The (101) surface plane of tetragonal Au1 Ni1 Sn4 [P4/mmm] (7.4 Å film) was studied in r2SCAN, where its DOS near E_F (about ±0.2 eV) equals 0.400 states/eV per atom.